Calculations on the band of the torsion of OH bonded to Si (the 2nd highest in wavenumber of 3 such; one mode per cell) at the reacting site after the step Si-O-H* + HfCl4 → Si-O-HfCl3* + HCl (earlier: SiCl4 binds at O-H and loses Cl as HCl, then H2O replaces the grafted group's Cl with OH, releasing HCl (three times)) on α-cristobalite SiO2(101) with 4.9 single silanols per nm² (1.6 nm² cell) with r²SCAN+rVV10 (remark: such values missed their lab check in r2SCAN+rVV10; the product may have lower forms; less sure, as it couples to atoms that were held) yield an ω_harm of 580 cm⁻¹ and a harmonic frequency ω of the deuterated analog (D for H) of 426 cm⁻¹.